When (001)-oriented polar orthorhombic Hf0.5Zr0.5O2 (space group Pca2_1) between short-circuited (110)-oriented molybdenum electrodes (8 cation planes thick, ordered alloy, bcc Mo strained to fit the film, abrupt single-domain model, polarization counted from cubic fluorite, polarized from bottom to top, with one O vacancy between cation planes 5 and 6 from the bottom, on a site that is threefold in the bulk, one per 79 Å², neutral cell, planes counted from the interface that the polarization points away from) is calculated with r²SCAN+rVV10 (remark: not checked against measurements; the defect is spread over several sites), the local cation–anion polar displacement normal to the interface at cation plane 2 is 0.20 Å, the local cation–anion polar displacement normal to the interface at cation plane 3 is 0.21 Å, the local cation–anion polar displacement normal to the interface at cation plane 4 is 0.20 Å, the local cation–anion polar displacement normal to the interface at cation plane 5 is 0.24 Å, the local cation–anion polar displacement normal to the interface at cation plane 6 is 0.34 Å and the local cation–anion polar displacement normal to the interface at cation plane 7 is 0.40 Å.

We ran r²SCAN+rVV10 on (001)-oriented polar orthorhombic Hf0.5Zr0.5O2 (space group Pca2_1) between short-circuited (110)-oriented tungsten electrodes (8 cation planes thick, ordered alloy, bcc W strained to fit the film, abrupt single-domain model, polarization counted from cubic fluorite, with La in place of all the outermost cations and 1/2 O removed for each outermost cation at its top interface, polarized toward the top interface, planes counted from the interface that the polarization points away from) (remark: not checked against measurements) and found that its local cation–anion polar displacement normal to the interface at cation plane 2 is 0.27 Å, its local cation–anion polar displacement normal to the interface at cation plane 3 is 0.28 Å, its local cation–anion polar displacement normal to the interface at cation plane 4 is 0.29 Å, its local cation–anion polar displacement normal to the interface at cation plane 5 is 0.29 Å, its local cation–anion polar displacement normal to the interface at cation plane 6 is 0.28 Å and its local cation–anion polar displacement normal to the interface at cation plane 7 is 0.27 Å.

We ran r²SCAN+rVV10 on a polar Pca2_1 Hf0.5Zr0.5O2(001) slab between the Ti faces of two TiN(111) electrodes shorted together (8 cation planes thick, ordered alloy, at -2% biaxial strain, rock-salt TiN strained to fit the film, abrupt single-domain model, polarization counted from cubic fluorite, planes counted from the interface that the polarization points away from) (remark: not checked against measurements) and found that its local cation–anion polar displacement normal to the interface at cation plane 2 is 0.26 Å, its local cation–anion polar displacement normal to the interface at cation plane 3 is 0.28 Å, its local cation–anion polar displacement normal to the interface at cation plane 4 is 0.28 Å, its local cation–anion polar displacement normal to the interface at cation plane 5 is 0.28 Å, its local cation–anion polar displacement normal to the interface at cation plane 6 is 0.28 Å and its local cation–anion polar displacement normal to the interface at cation plane 7 is 0.27 Å.

When a shorted capacitor of polar (Pca21) Hf0.5Zr0.5O2 (001) on Ti-ended TiN(111) and under W(110) (8 cation planes thick, ordered alloy, rock-salt TiN and bcc W strained to fit the film, abrupt single-domain model, polarization counted from cubic fluorite, polarized away from the top interface, planes counted from the interface that the polarization points away from) is calculated with r²SCAN+rVV10 (remark: not checked against measurements; the film became distorted at an interface), the local cation–anion polar displacement normal to the interface at cation plane 2 is 0.23 Å, the local cation–anion polar displacement normal to the interface at cation plane 3 is 0.24 Å, the local cation–anion polar displacement normal to the interface at cation plane 4 is 0.24 Å, the local cation–anion polar displacement normal to the interface at cation plane 5 is 0.24 Å, the local cation–anion polar displacement normal to the interface at cation plane 6 is 0.24 Å and the local cation–anion polar displacement normal to the interface at cation plane 7 is 0.16 Å.